Computed values

compound & space group & theory & remark & computed direct band gap [eV] \\
\hline
CuScOSe & P4/nmm & DFT (LDA) & - & 1.43 \\
SrNdON & P4/mmm & DFT-HSE06 & 4f levels left out & 1.08 \\